Simulation summary

formula; symmetry; system; method; nearest-neighbor Sb–Si distance (4 Si atoms) [Å]; k_stretch(Sb–Si) for the 4 nearest Si atoms [eV/Å²]
diamond cubic Si; Fd-3m; Sb on Si's site, charge +1; r2SCAN; 2.56; 7.2